First-principles data

formula; space group; theory; result
orthorhombic Y7Co2S2; #44; r2SCAN meta-GGA; volume 23.9 Å³ per atom
monoclinic Sc3Ti2NbN6; #12; r2SCAN meta-GGA; energy of formation -1.96 eV per atom
tetragonal SrZnAsH; #129; r2SCAN meta-GGA; "quadrupole coupling size (Zn) 2.45 MHz; highest NQR line (Zn) 0.734 MHz; field gradient Vzz (As) 0.43 ×10²¹ V/m²; field gradient's asymmetry (As) 0.00; quadrupole coupling size (As) 3.21 MHz; highest NQR line (As) 1.60 MHz"
tetragonal Li5HgCd4; #123; r2SCAN meta-GGA; "colour CIELAB (L*) 92; colour CIELAB (a*) -1; colour CIELAB (b*) -2; colour CIELAB (C*) 3"
C8H14N2O9; P21; r²SCAN+rVV10; mean electron mass 6.30 electron masses
orthorhombic Ta2VB4; #71; r2SCAN meta-GGA; net moment 0.01 μB per atom
Pt2TiGa; Pmmn; r2SCAN meta-GGA; "colour CIELAB (L*) 76; colour CIELAB (a*) 3; colour CIELAB (b*) -1; colour CIELAB (C*) 4"
monoclinic Nb2Pd4Pt; #12; r2SCAN meta-GGA; resistivity times mean free path along worst axis 20.5 ×10⁻¹⁶ Ω m²
orthorhombic Zr5Ti5Ge6; #38; r2SCAN meta-GGA; "plasma frequency 2.48 eV; rms Fermi velocity 3.00 ×10⁵ m/s; resistivity times mean free path 25.0 ×10⁻¹⁶ Ω m²; lowest plasma frequency 2.17 eV; highest plasma frequency 2.95 eV; resistivity times mean free path along best axis 17.6 ×10⁻¹⁶ Ω m²"
cubic ZrZn; #221; r2SCAN meta-GGA; "unscreened plasma energy of free electrons 2.04 eV; lowest plasmon 15.27 eV; sunlight absorbed by an opaque piece 45 %; daylight through a 10 nm film 17 %; mean interband ε2 from 800 to 2500 nm 32"
Fr2Pd3Te4; Fmmm; r²SCAN+rVV10; "electron density of states mass 1.5 m_e; effective density of conduction states at 300 K 4.6e+19 per cm³; distance to the next conduction band 0.45 eV; hole mass 0.84 m_e; hole density of states mass 1.7 m_e; effective density of valence states at 300 K 5.7e+19 per cm³"
Mg2Pd5Au; Pbam; r2SCAN meta-GGA; "unscreened plasma energy of free electrons 5.09 eV; least unscreened plasma energy over polarisations 5.01 eV; plasmonic quality −ε1/ε2 at 633 nm 0.23; sunlight absorbed by an opaque piece 35 %; daylight through a 10 nm film 26 %; width of hyperbolic range 0.00 eV"
monoclinic K2Cr3O10; #14; r2SCAN meta-GGA; mean electron mass 30.00 electron masses
ZrTiIn2; P4/mmm; r2SCAN meta-GGA; "electrons per atom (filled shells, Zr 4d) 3.3; band centre from the Fermi level (filled shells, Zr 4d) -1.84 eV; electrons per atom (filled shells, Ti 3d) 2.8; band centre from the Fermi level (filled shells, Ti 3d) -1.46 eV; electrons per atom (filled shells, In 5s) 1.1; band centre from the Fermi level (filled shells, In 5s) -6.35 eV"
monoclinic Tl2CuHgI6; #12; HSE06 hybrid DFT; sizes of the largest moments within atomic spheres (Cu) 0.37 μB
triclinic Ca2MgFe(CO3)4; #2; r²SCAN+U; "elastic constant (C44) 52.4 GPa; elastic constant (C55) 57.3 GPa; elastic constant (C66) 27.6 GPa; elastic constant (C14) -1.7 GPa; elastic constant (C15) -18.5 GPa; elastic constant (C16) 13.7 GPa"